Simulation summary

According to DFT (PBEsol), a 4-atom Sb cluster on hydroxylated monoclinic HfO2(-111), with 2.3 terminal OH and 2.3 bridging OH per nm² (unreacted with the surface) (remark: the same calculation in r2SCAN+rVV10 missed its lab check; the flat form isn't level) has an E(heaped or upright) − E(flat-lying) of -0.98 eV.
At the HISS level, an O dangling bond (backed by one Hf) with added H near the interface of amorphous HfO2 on monolayer MoS2 (2.0 Å deep in a-HfO2, measured from interface 1) (remark: one site in one model; a lower structure may be missing; not checked against measurements) shows an energy required to remove the H atom to a free neutral atom at fixed defect charge 0 of 5.33 eV, a binding energy of H relative to the free atom (positive = bound), Fermi energy at the valence band edge of monolayer MoS2 of 4.30 eV, an energy to remove the bound H as a free atom, with E_F at mid-gap in monolayer MoS2 of 5.26 eV and an E_b relative to an isolated H atom (positive if bound), E_F at the conduction-band minimum of monolayer MoS2 of 4.19 eV.
At the rev-vdW-DF2 level, Ni_Ta defect at a depth of 3.7 Å in N-terminated ε-TaN(10-11) shows a height of Ni relative to the top atomic plane of the clean surface of -3.32 Å, an off-site relaxation distance of nickel of 0.67 Å, a Ni–N NN distance of 1.99 Å, a Ni–Ta NN distance of 2.68 Å, a q_Bader(Ni) of 0.47 e and a Δr_max (host atoms) of 0.24 Å.
According to r2SCAN meta-GGA, a Zn atom (bonded to 4 O; 3.41 Å from the defect) at an O vacancy holding two H (charge 0; as two H on metals; the missing O was bonded to 1 In and 3 Zn; nearest metals In at 2.0 Å, Zn at 2.1 Å, Zn at 2.1 Å, Zn at 2.3 Å and In at 3.3 Å) in amorphous indium-zinc oxide (1:3 In:Zn) (remark: such values missed their lab check; a learned potential made the glass) has a QCC C_Q for Zn-67 of 9.7 MHz and a η_Q of 0.82.
At the r2SCAN-D4//ωB97X-D3(BJ) level, the gas-phase ligand exchange Co(Me-amd)2 + SiH2Cl2 → Co(Me-amd)Cl + SiH2ClN(C(CH3)(NCH3))(CH3) (Me-amd: N,N'-dimethylacetamidinate) (remark: not checked against measurements; DFT didn't confirm the whole path) shows a transition-state enthalpy at 298 K relative to the separated reactants, quartet path, step 2 of 2 of -34.5 kJ mol⁻¹.
According to harmonic transition-state theory on RPBE//rev-vdW-DF2, the reaction Rh(MeCp)(chd)* → Rh(MeCp)* + chd* on Rh(211) precovered with 7.9 NH per nm² (1.78 nm² cell, chd: 1,3-cyclohexadiene) (remark: DFT didn't follow the whole path; may be too fast, as any rise to the separated fragments isn't counted) has a log10(reaction probability per collision from the gas) at 300 °C, site blocking by the layer ignored of -28.8.
According to r2SCAN meta-GGA, an Al vacancy near the interface of Si3N4 on the polar faces of Al0.25Ga0.75N (5.8 Å into the Al0.25Ga0.75N from interface 1, the metal face, (0001), of Al0.25Ga0.75N against Si3N4, at a site bonded to 4 N) (remark: one site in one model; a metastable level in HSE06; the same calculation in HSE06 missed its lab check) has a (0/-2) charge transition level above the VBM of Al0.25Ga0.75N of 1.18 eV.
At the r2SCAN meta-GGA level, interstitial Cl (Cl_i) diffusion in tantalum hemicarbide (Ta2C) (P-3m1) (stable configuration: substitutional Cl on the C sublattice plus the ejected C atom) (remark: not checked against measurements; the lowest interstitial has a host atom off its site, which may take a high barrier to reach; in the undisturbed crystal it would dissolve less, bind to vacancies more strongly and perhaps move faster; one hop wasn't confirmed by a DFT saddle, so a barrier may be higher; reaching this path from the most stable site may cost more) shows a classical energy barrier to three-dimensional migration (no ZPE) of 3.70 eV and an E_m (3D diffusion, with ZPE) of 3.69 eV.
According to rev-vdW-DF2, Al(N(CH3)2)(dmap) adsorbed on Al-terminated Ni2Al3(10-11) (dmap: 1-dimethylamino-2-propoxide) has a net atoms-in-molecules (AIM) charge of the adsorbate of -0.83 e, a Δφ on adsorption at 1.93 nm² per adsorbate of -1.32 eV and a highest harmonic wavenumber of the adsorbate of 3046 cm^-1.
According to r2SCAN+rVV10, a C atom (in C4H13N2Si; bonded to 3 H and N; one of 4 alike) of the adsorbed product of the step O-H* + SiH(NMe2)3 → O-SiH(NMe2)2* + HNMe2 on hydroxyl-terminated bixbyite In2O3(111) with 3.4 bridging OH groups per square nanometer (surface coverage 0.56 nm⁻²) (remark: the product may have lower forms) has a shortest C–H bond length of 1.09 Å, a longest C-H bond distance of 1.10 Å, a bond length d(C-N) of 1.48 Å and a vertical offset Δz from the highest non-H atom of the pre-adsorption surface of 1.5 Å.
According to a mean-field microkinetic model on optB88-vdW//rev-vdW-DF2 (worse than guessing on published processes), W deposition on an W(110) substrate by thermal ALD with sequential exposures to WBr5 and then Si2H6 (doses: 10 Pa for 2 s then 100 Pa for 10 s, with 5 s purges) (remark: this model missed its lab check; self-limited growth) has a net W gain per ALD cycle at a substrate temperature of 300 °C of 9.4 atoms/nm² and a net W gain per ALD cycle at a substrate temperature of 400 °C of 10 atoms/nm².
According to r2SCAN meta-GGA, the (V_N–B_Ga) defect complex in wurtzite gallium nitride (charge +3, Cs symmetry, local vibrational mode: the 7th highest of 9, in a phonon gap) (remark: its lab check passed, but had no case like this) has a harmonic vibrational frequency of 425 cm^-1 and a harmonic LVM frequency for ¹⁰B instead of ¹¹B at the defect B site of 428 cm^-1.
According to r2SCAN meta-GGA, monoclinic Hf0.5Zr0.5O2, space group P21/c, with Y on 6.25% and Ta on 6.25% of cation sites (epitaxially strained to the (001) plane of the polar phase at -2% biaxial strain, in its own lowest-energy orientation, single Hf14Zr14Y2Ta2O64 SQS) (remark: not checked against measurements) has an energy relative to the polar orthorhombic Pca2_1 film of -39.1 meV per formula unit.
At the DFT (PBEsol) level, adsorbed H* on the (111) facet of iridium (Ir) (Fm-3m) (fcc-site H* at the step with 2 Ir(terrace) and 1 Ir(step foot) as bonded neighbors, 1 H* per 8.1 Å of close-packed B step (triangular microfacet), unreconstructed vicinal (332), 12.5 Å terraces) shows a height h above the ideal (unrelaxed) step edge of -1.19 Å, a lateral distance from the unrelaxed step edge (positive towards the lower terrace) of 2.47 Å and a shortest H-Ir interatomic distance of 1.88 Å.
According to HSE06 hybrid DFT, W_Ga in zinc blende gallium arsenide (F-43m) (minimum-energy configuration at every charge state) has a principal value of the isotropic elastic dipole tensor, P, for q = -1 and E_F = E_VBM (positive = expansive) of 1.1 eV.
According to PBE0-D3(BJ)/SMD//B3LYP-D4 with no outer waters, the aqueous conversion of [Cd(C2O4)(OH)(H2O)2]⁻ (distorted trigonal bipyramidal, singlet, ligand bound by 2 carboxyl O) to [Cd(C2O4)(OH)(H2O)3]⁻ (trigonal bipyramidal, singlet, ligand bound by 1 carboxyl O) (balanced by liquid water; ligand, in any protonation state: oxalate) (remark: not checked against measurements) has a ΔG°(25 °C) of 26.0 kJ mol⁻¹.
According to DD-PBE0 on r2SCAN geometries, Ca_i in a-SiOCN:H (11% H) (in charge state 0, mean value across supercells) (remark: not checked against measurements; the glass is a bond-switching model) has an effective migration barrier over 10 Å, measured from the lowest site of 2.16 eV.
At the PBE0-D3(BJ)//ωB97X-D3(BJ) level, the gas-phase abstraction Cu(P(CH3)3)(acac) + H → Cu(CH3C(O)CHC(CH2)O)(P(CH3)3) + H2 (acac: acetylacetonate) (remark: the same calculation in ωB97M-V missed its lab check on transition metals' reaction enthalpies) shows an enthalpy of reaction at 298 K of -35.3 kJ mol⁻¹.
At the RPBE level, Al substituting for Ti at the coincidence interface of C54 TiSi2(001) with bcc Ta(110) (solute coverage of one atom per 1.18 nm², 6 surface cells matched to 15, twisted by 10.7°, Ta under 1.6% and 0.2% strain, shortest axis taken as a and longest as c) (remark: not checked against measurements; an idealized interface, with no sites tried inside the Ta) shows a lowest segregation energy, referenced to a substitutional site in bulk TiSi2 (negative values favour segregation) of -1.86 eV.
At the PBE0-D3(BJ)/SMD//B3LYP-D4 level, the aqueous cleavage of the Si-Si bond of Si(SiH3)2(OH)-SiH3 (a cluster model of silicon) by OH⁻ (6 further explicit waters, etchant at 1 mol/L, associative path) (remark: this method missed its lab check) shows a free energy of the pre-reaction complex with respect to the isolated reactants at 25 °C of -23.1 kJ mol⁻¹, a free energy of TS1 (Si–O formation with H transfer) relative to the isolated reactants at 25 °C of 30.3 kJ mol⁻¹, a relative free energy ΔG of the adduct IM1 at 25 °C (separated reactants taken as zero) of 14.7 kJ mol⁻¹, a ΔG‡ of TS2 (Si–Si scission, 25 °C) measured from the separated reactants of 33.3 kJ mol⁻¹, a relative Gibbs energy ΔG of INT2 (bond cleaved, incoming group bound to the central atom, 25 °C, separated reactants as zero) of 8.5 kJ mol⁻¹ and a ΔG(TS3, H transfer) vs. separated reactants at 25 °C of 6.9 kJ mol⁻¹.
At the rev-vdW-DF2 level, the band of the bend of OH bonded to Hf (2 modes per cell) at the reacting site before the step Hf-O-H* + Hf(NMe2)4 → Hf-O-Hf(NMe2)3* + HNMe2 (earlier: HfCl4 binds at O-H and loses Cl as HCl, then H2O replaces the grafted group's Cl with OH, releasing HCl (three times)) on SiO2(101) (α-cristobalite, 4.9 single silanols/nm²) (1.6 nm² surface cell) (remark: not checked against measurements; less sure, as it couples to atoms that were held) shows an integrated IR absorption intensity per cell, polarised along the surface normal of 4.1 km/mol.
According to a mean-field microkinetic model on rev-vdW-DF2 (worse than guessing on published processes), Mo deposition on an Mo(321) substrate by thermal ALD with sequential exposures to Mo(C6H6)2 and then H2O (doses: 10 Pa for 2 s then 100 Pa for 10 s, with 5 s purges) (remark: this model missed its lab check; every site acts as a step edge in the model; the precursor already loosens a ligand as it lands; the model has no sink for the precursor's carbon, so any that stays limits growth; saturation is unsure, as dense layers rebuild the surface; self-limited growth) has a net Mo gain per ALD cycle at a substrate temperature of 400 °C of 2.2 atoms/nm².
At the rev-vdW-DF2 level, tin replacing one titanium atom 1.3 Å below the silicon-terminated (021) face of C49-TiSi2 (axes a < c < b, Sn relaxes off the site) (remark: this method missed its lab check on pure metals; the real surface would probably be partly covered by its own adatoms) shows an energy change on replacing one titanium atom with tin (source: solid α-tin, sink: solid titanium) of 2.24 eV.
According to r2SCAN meta-GGA, Os diffusing by the vacancy mechanism in RuTi (Pm-3m) (Ti-site substitutional–vacancy pair, vacancy also on the Ti site) has a net Bader charge of the Os atom in the transition state of -1.61 e, a magnetic moment of Os at the transition state of 0 μB, a V_rel (saddle point) of -1.4 Å³, a shortest Os–Ti separation in the transition-state geometry of 2.40 Å and a shortest Os–Ru separation in the transition-state geometry of 2.59 Å.